DFT results

Q: What does ωB97M-V/SMD//B3LYP-D4 give for Si-Cl bond breaking in SiCl(OH)2-Cl (etch species: OH⁻, solvent: water) (direct reaction in 1 M etchant without forming an adduct, 3 extra explicit solvent waters) (remark: this method missed its lab check)?
A: The Gibbs energy of the reactant complex relative to the separated reactants (25 °C) is -41.5 kJ/mol, the Gibbs energy of the transition state relative to the separated reactants (Si-O forms, Si-Cl breaks and 3 H transfers, 25 °C) is 5.7 kJ/mol and the Gibbs energy of the product complex relative to the separated reactants (25 °C) is -130.8 kJ/mol.

Task: estimate the PBE0-D3(BJ)//ωB97X-D3(BJ) result for the gas-phase TiBr4 + SiCl3 abstraction product complex before separation into TiBr3 and SiBrCl3 (spin-1/2 state) (remark: not checked against measurements).
Answer: enthalpy at 298 K relative to the separated reactants -106.1 kJ/mol

Task: estimate the r2SCAN+rVV10 result for the reaction MoCl5 → MoCl4* + Cl* at a full inhibitor layer of hexanethiol (bound by HexSH → C6H13S* + ½ H2; 5.6 per nm²), less one molecule per cell, on TiN (100), bare (A = 1.78 nm² per cell) (remark: not checked against measurements; other bonds change too; the inhibitors move aside, over an unknown barrier).
Answer: reaction energy (from the separated reactants to the adsorbed products) -3.76 eV

Task: estimate the PBEsol + a Boltzmann size-effect model result for NiCuSb2 (#164) (orientation-averaged, single crystal, diffuse surface scattering (p = 0)) (remark: not checked against measurements; its bulk resistivity comes from a calculation that missed its lab check).
Answer: thin-film resistivity at 295 K (5 nm thick) 19.9 μΩ cm, thin-film resistivity at 295 K (10 nm thick) 14.6 μΩ cm, thin-film resistivity at 295 K (20 nm thick) 11.8 μΩ cm and thin-film resistivity at 295 K (50 nm thick) 10.0 μΩ cm

Task: estimate the ωB97M-V/SMD//B3LYP-D4 result for the first-formed intermediate of the etch step in which aqueous OH⁻ breaks the Si-N linkage of the silicon nitride model compound Si(NH2)(OH)2-NHSiH3 (3 further explicit waters, etchant at 1 mol/L, associative path; at this point: adduct).
Answer: Si-N Wiberg bond order (bond to the leaving group) 0.72, intrinsic atomic orbital charge on the central Si 1.78 e and intrinsic atomic orbital charge on the leaving N -1.18 e

Task: estimate the rev-vdW-DF2 result for Pt(CH2)(CH3) adsorbed on Pt(111) (remark: this method missed its lab check).
Answer: formation energy (against Pt(s), CH4(g) and H2(g)) 1.47 eV

Q: What does r2SCAN + dilute-defect thermodynamics give for a Lu_Al center in Al2Lu (#227) (remark: not checked against measurements)?
A: The effective (Arrhenius) formation energy at 300 °C (stoichiometric crystal) is 1.71 eV, the effective (Arrhenius) formation energy at 300 °C (0.2 at.% excess Al) is 3.42 eV and the effective (Arrhenius) formation energy at 300 °C (0.2 at.% excess Lu) is 0.00 eV.

Q: What does r²SCAN give for V_O in a-In-Ga-Zn-O (In:Ga:Zn = 1:1:2) (mean over O sites coordinated by 1 In and 3 Zn) (remark: a learned potential made the glass; not checked against measurements)?
A: The energy relative to the average O site (charge +2) is -0.10 eV.

Q: What does scalar-relativistic ωB97M-V give for an isolated pair of neutral Ne and Ru atoms (lowest electronic state found, relative to the separate atoms) (remark: not checked against measurements)?
A: The interaction energy (1.1 Å apart) is 44.62 eV, the interaction energy (1.2 Å apart) is 28.86 eV, the interaction energy (1.3 Å apart) is 18.74 eV, the interaction energy (1.4 Å apart) is 12.23 eV, the interaction energy (1.5 Å apart) is 7.886 eV and the interaction energy (1.6 Å apart) is 5.171 eV.

Task: estimate the r2SCAN on r2SCAN+rVV10 geometries result for a C atom (bonded to 3 H and In; one of 2 alike) of intact adsorbed InMe3 on clean Mo(110) (surface coverage 0.89 nm⁻²) (remark: partly dissociated, with a bond stretched by over 18%; at best metastable, as a reacted form is lower).
Answer: Bader charge of C (ground state) -0.36 e, Bader charge of C (with the core hole, counting its charge) -1.19 e and adsorbate's gain of Bader electrons with the core hole (which overstates the charge transfer) 0.57

Q: What does PBE0-D3(BJ)//ωB97X-D3(BJ) give for the reaction MoF5(OH)(g) + e⁻ → MoF5(g) + OH⁻(g) (remark: not checked against measurements)?
A: The thermochemical threshold energy at 0 K is 1.15 eV.

Task: estimate the HSE06 result for SrPdIn2 (#63) (r2SCAN-relaxed structure, a < c < b).
Answer: mean Fermi velocity 8.15 ×10⁵ m/s

Q: What does LAK on r2SCAN geometries give for a Zn atom (bonded to 4 O; 3.53 Å from the defect) at an O vacancy (charge 0; the missing O was bonded to 1 In and 3 Zn; nearest metals Zn at 1.6 Å, Zn at 1.7 Å, In at 2.2 Å, Zn at 2.6 Å and Zn at 3.1 Å) in amorphous In-Zn oxide (In:Zn = 1:5) (remark: such values missed their lab check; a learned potential made the glass)?
A: The quadrupole coupling C_Q of ⁶⁷Zn is 15.0 MHz.

Q: What does ωB97M-V//ωB97X-D3(BJ) give for gaseous TaO(OMe) (name: methoxooxotantalum)?
A: The Ta 5d share of the extra electron's orbital in the relaxed anion is 78 %, the Ta 6s share of the extra electron's orbital in the relaxed anion is 10 %, the O 2p share of the extra electron's orbital in the relaxed anion is 5 %, the share of the extra electron's orbital in the relaxed anion that lies outside the free atoms' occupied shells is 7 % and the root-mean-square radius of the extra electron's orbital in the relaxed anion is 1.6 Å.

Q: What does ωB97M-V//ωB97X-D3(BJ) give for the gas-phase dissociative electron attachment e⁻ + SiMe2(NH2) → SiMe2⁻ + NH2 (remark: not checked against measurements)?
A: The thermochemical threshold energy at 0 K is 3.00 eV.

Task: estimate the DD-PBE0 on HSE06 geometries result for Zn on Si's site next to interstitial H in diamond cubic Si (Fd-3m) (charge 0, spin 1/2, about C1 symmetry, nucleus: Si with 3 Si at 2.32 to 2.36 Å and 1 Zn at 2.37 Å, 4.0 Å from the atom with the most spin) (remark: probably depends on the cell's size; the isotropic part lacks core polarization).
Answer: isotropic ²⁹Si hyperfine coupling a -27.1 MHz and axial ²⁹Si hyperfine coupling b (A∥ = a + 2b) -14.9 MHz

Task: estimate the CCSD(T)//ωB97X-D3(BJ) result for the gas-phase dissociative ionization e⁻ + GeMe2Br2 → GeMeBr2 + CH3⁺ + 2 e⁻ (remark: not checked against measurements).
Answer: thermochemical threshold energy at 0 K 13.16 eV

Q: What does TASK on r2SCAN geometries give for Ge:C (Fd-3m, [C] = 6.8×10²⁰ cm⁻³, 1.56% of Ge sites) (periodically repeated neutral dopants, lattice constants fixed at the undoped r2SCAN values, no SOC, L-point conduction band edge) (remark: not checked against measurements; the band edge that is followed isn't the host's outermost in this method)?
A: The theoretical band gap of the undoped host is 0.786 eV.

Q: What does RPBE on rescaled PBEsol geometries give for a suspended (100)-oriented film, 1.73 nm in thickness, of Co (#225) (10 ML thick) (remark: this method missed its lab check on elements' work functions)?
A: The work function is 4.37 eV.

Q: What does LAK on r2SCAN geometries give for an In atom (bonded to 5 O; 3.42 Å from the defect) at interstitial H (charge -1; as H on metal; nearest metals Zn at 1.6 Å, Zn at 1.8 Å, Zn at 1.8 Å, Zn at 2.5 Å and Zn at 3.3 Å) in amorphous indium zinc oxide with an atomic In:Zn ratio of 1:3 (remark: such values missed their lab check, which had only other elements; a learned potential made the glass; usually not the lowest form at this charge; the sign means little, as η is near 1)?
A: The quadrupole coupling C_Q of ¹¹⁵In is -255 MHz.

Q: What does r²SCAN give for a single Cu interstitial in silicon-rich amorphous SiN:H with 13% H content (charge q = +1, EF − E_VBM = Eg/2, mean of the per-cell minimum-energy sites) (remark: not checked against measurements; the glass is a bond-switching model)?
A: The solution energy (against bulk Cu) is 1.68 eV and the solution energy (against a free Cu atom) is -2.22 eV.

Task: estimate the HSE06 result for As on O's site in wurtzite ZnO (P63mc) (charge +1, spin 1, about C1 symmetry, nucleus: O with 4 Zn at 1.93 to 2.00 Å, 3.26 Å from the atom with the most spin, mean of 3 alike).
Answer: principal ¹⁷O hyperfine value (smallest in size) -4.97 MHz, principal ¹⁷O hyperfine value (middle in size) -5.06 MHz, principal ¹⁷O hyperfine value (largest in size) -18.6 MHz and core-polarization part of the isotropic ¹⁷O hyperfine coupling 3.69 MHz

Q: What does ωB97M-V//ωB97X-D3(BJ) give for gaseous CH3SiH2CH2SiH2 (remark: not checked against measurements)?
A: The adiabatic electron affinity is 1.47 eV.

Q: What does rev-vdW-DF2 give for NCCN_ad → 2 CN_ad on Rh(211) (remark: this method missed its lab check)?
A: The activation barrier from the adsorbed reactant is 0.24 eV.

Task: estimate the PBEsol result for NiSi (Pnma) (remark: not checked against measurements).
Answer: Schottky defect formation energy per formula unit (defects far apart) 2.89 eV, antisite pair formation energy (defects far apart) 4.12 eV, Ni Frenkel pair formation energy (defects far apart) 2.63 eV and Si Frenkel pair formation energy (defects far apart) 5.19 eV

Q: What does PBE0-D3(BJ)//ωB97X-D3(BJ) give for the gas-phase protolysis Ti(N(CH3)2)3Cp + HCl → Ti(N(CH3)2)2CpCl + HN(CH3)2 (remark: the same calculation in ωB97M-V missed its lab check on transition metals' reaction enthalpies)?
A: The reaction enthalpy at 298 K is -108.1 kJ/mol.

In experiments on SiC (4H, P63mc), the defect level above the valence band is 285 meV (for B, 300 K, acceptor) and the defect level above the valence band is 300 meV (for B, acceptor, shallowest level).
Task: estimate the DD-r2SCAN result for B on C's site in 4H-SiC (P63mc) (on the quasi-cubic site of C, net spin 1 μB at charge 0 and 0 μB at charge -1).
Answer: transition level above valence band (0/-1) 0.75 eV and transition level below conduction band (0/-1) 2.76 eV

Q: What does r²SCAN give for an O atom (bonded to 2 Ga and 1 Zn; 2.73 Å from the defect) at interstitial H (charge +1; as a hydroxyl; nearest metals Zn at 2.4 Å, Ga at 2.4 Å, Ga at 2.5 Å, Ga at 2.5 Å and Zn at 2.6 Å) in amorphous In-Ga-Zn-O (In:Ga:Zn = 1:3:6) (remark: such values missed their lab check; a learned potential made the glass; includes a lasting rearrangement of the glass)?
A: The quadrupole coupling C_Q of ¹⁷O is 4.48 MHz and the field-gradient asymmetry η is 0.38.

Q: What does ωB97M-V/SMD//B3LYP-D4 give for the aqueous cleavage of the Si-H bond of SiH(SiH3)2-H (a cluster model of silicon) by water (4 further explicit waters, in pure water, associative path) (remark: this method missed its lab check; in ωB97M-V/SMD it lies below a neighboring minimum, so is no barrier from that side)?
A: The Gibbs energy of the first transition state relative to the separated reactants (Si-O forms and 2 H transfers, 25 °C) is 116.4 kJ/mol.

Q: What does r²SCAN give for V_O in a-In-Ga-Zn-O (In:Ga:Zn = 3:1:2) (averaged over oxygen sites bound to 2 indium, 1 gallium and 1 zinc atoms) (remark: a learned potential made the glass; not checked against measurements)?
A: The energy relative to the average O site (charge +2) is -0.06 eV.

Q: What does HSE06 give for Hf on Li's site in ferroelectric LiTaO3 (R3c)?
A: The emission width at 300 K (hole capture at charge +2) is 0.71 eV.

Task: estimate the RPBE on r2SCAN geometries result for substitutional Ti solute on the Ir site at a coherent (111) twin boundary in Ir (#225) (remark: not checked against measurements; the reference site may not be converged).
Answer: segregation energy (on the site nearest the fault plane, negative if bound) -0.110 eV and segregation energy (on the lowest site near the fault, negative if bound) -0.140 eV